DFT results

Within optB88-vdW, CePtPO in P4/nmm is found to have a density of states within about 0.2 eV of the Fermi level of 1.578 states/eV per atom.
VS2 in P63mc was studied in DFT-LDA, where its density of states within about 0.2 eV of the Fermi level equals 0.740 states/eV per atom.